Calculated properties

At the r2SCAN meta-GGA level, Sr6Ga9Al13Zn2 (P1) (close pair) shows a minimum distance between the two zinc atoms of 2.599 Å.
According to r2SCAN meta-GGA, Ac₄CuAg₃O₄SeS₃ (Cm) has a theoretical Eg of 1.5 eV.